{"formula": "Au2InSn", "case": "(11-20) film, about 8 Å thick (on the ordered crystal's own axes)", "xc": "HSE03", "workfunction [eV]": 4.29}
{"formula": "MgLaIrGe2(1 0 0) surface", "sg": "I-4m2, #119", "case": "8.3 Å film", "xc": "HSE06", "remark": "doubtful: it includes the strain energy of another functional's geometry", "surface energy γ [J/m2]": 1.30}
{"formula": "HfTiO4", "sg": "P21", "xc": "r2SCAN", "lattice parameter a [Å]": 4.846, "cell length b [Å]": 4.942, "length of lattice vector c [Å]": 5.098}
{"formula": "Hf5NbFe4(1 0 1) surface", "sg": "P4/mmm, #123", "case": "9.2 Å film", "xc": "HSE06", "mean density of states in a window of roughly ±0.2 eV centred on E_F [states/eV per atom]": 0.503, "spin polarization near E_F [%]": -4.85, "maximum local spin moment [μB]": 3.104}